With GGA-PBEsol, we obtain for Sn5GaFe10 (space group Immm, no. 71) (remark: doubtful: the cell and its end members may not have kept one structure) an excess enthalpy over a mechanical mixture of Cmmm Fe5Ga3 and Cmmm Fe5Sn3 of 0.596 meV/atom.